Computed values

C17H12F4O (P-1) by r²SCAN+rVV10 => calculated smallest valence-to-conduction band separation at the same k-point 2.86 eV
NiY2S (Cmcm) by r²SCAN => ε2 at 0.5 eV excluding the intraband (Drude) term 57, ε2 at 0.75 eV excluding the intraband (Drude) term 40, ε2 at 1 eV excluding the intraband (Drude) term 21, ε2 at 1.25 eV excluding the intraband (Drude) term 21, ε2 at 1.5 eV excluding the intraband (Drude) term 21, ε2 at 2 eV excluding the intraband (Drude) term 12
CrNbP (P-62m) by r²SCAN => avg. spin mag. moment per Cr (own + induced) 1.67 μ_B
beta-Cu2V2O7 (C2/c) by HSE => calculated smallest valence-to-conduction band separation at the same k-point 3.71 eV
RuLiCsCl6 (P312) by r²SCAN+rVV10 => me* 9.30 m0
scandium oxyfluoride (ScOF) (Pbca) by r²SCAN => enthalpy of formation -4.05 eV/atom
Au3Ba6P (P21/c) by r²SCAN => partial DOS of Ba 5d states at EF per eV and Ba atom 0.66, partial DOS of Au 5d states at EF per eV and Au atom 0.023, partial DOS of P 3p states at EF per eV and P atom 0.27
C10H2I2O2S2 (P21/c) by r²SCAN+rVV10 => enthalpy of formation 0.03 eV/atom
Cd2SrSb2 (P-3m1) by r²SCAN+rVV10 => electric field gradient (EFG) Vzz at antimony nuclei -2.16 ×10²¹ V/m², asymmetry parameter of the electric field gradient at Sb 0.00, size of the Sb NMR quadrupolar coupling CQ 28.3 MHz, highest ν_NQR(Sb) 8.50 MHz
CaRhIrP2 (P3221) by r²SCAN+SOC => spin splitting ΔEVB 100 meV, spin splitting ΔCB 83 meV, spin-splitting coefficient αCB 0.91 eV Å
Tl2MoBr4Cl2 (C2/m) by r²SCAN+U+rVV10 => effective mass of holes at 22° to the ab-plane normal 0.92 m0, hole mass along an axis tilted 4° from [10−1] 1.1 m0, b-axis hole effective mass 4.2 m0
NiPS (Pbcn) by r²SCAN+rVV10 shifted to the HSE06 gap => real part of the refractive index for E ∥ a at 589 nm 3.49, b-axis refractive index at 589 nm 3.97, nc(589 nm) 3.93